DSH run on Mg2CuTeO6 [P1], V_{O}^{×} (site 5 of 6), 30-atom simulation cell finished: calculated energy of the lowest unoccupied state relative to the highest occupied state = 3.517 eV, total spin moment ms of the cell = 3 μ_B, maximum atom-resolved spin moment = 0.892 μ_B